First-principles data

* low-density a-InGaZnO4 model with ρ = 5.53 g·cm⁻³, O atom (neighbours Ga at 1.85 Å (which has 4 O), Ga at 1.90 Å (4 O), In at 2.16 Å (6 O)), undefected host, quenched structure no. 2: LAK ΔSCF on r2SCAN geometries (remark: not checked against measurements; a learned potential made the glass) O 1s binding energy relative to the average for oxygen in the defect-free film 0.47 eV